DFT results

Crystal & Space group & System & Method & Remark & Result \\
\hline
MnFe$_3$B$_4$ & Pmm2, #25 & (0 1 0) face, top layer MnFeB$_2$, then Fe$_2$B$_2$ & r2SCAN meta-GGA & - & work function 4.45 eV \\
BaSi$_7$P$_{10}$ & P1, #1 & P$_\text{Si}$ defect, site 1a: 0.67 0.38 0.17 & r²SCAN with HSE06 band edges & further charges may be stable & emission width at 300 K (hole capture at charge -1) 0.28 eV \\
AlN & - & Li$_\text{Al}$–Li$_\text{Al}$ pair & r2SCAN meta-GGA & Li_Al–Li_Al can rearrange into a lower defect & transition level above valence band (-1/-2) 1.18 eV; transition level above valence band (-2/-3) 1.71 eV \\
Ba$_2$(BO$_3$)Br & P$\bar{3}$m1, #164 & N$_\text{O}$ defect & r²SCAN with HSE06 band edges & - & zero phonon line (hole capture at charge -1) 2.71 eV; relaxation energy (hole capture at charge -1) 1.06 eV; mean phonon energy (hole capture at charge -1) 70 meV; lower bound on the Huang Rhys factor (hole capture at charge -1) 15.1; classical barrier to nonradiative capture (hole capture at charge -1) 0.65 eV; emission peak if radiative (hole capture at charge -1) 1.66 eV \\